Computed values

- amorphous In-Zn-O with In:Zn = 2:1, In atom (bonded to 5 O; 3.72 Å from the defect) at an O vacancy holding two H (charge +2; as one H on metal and a hydroxyl; the missing O was bonded to 4 In; nearest metals In at 1.9 Å, In at 2.0 Å, In at 2.4 Å, In at 2.6 Å and In at 3.3 Å): LAK on r2SCAN geometries (remark: such values missed their lab check, which had only other elements; a learned potential made the glass; includes a lasting rearrangement of the glass) quadrupole coupling C_Q of ¹¹⁵In -169 MHz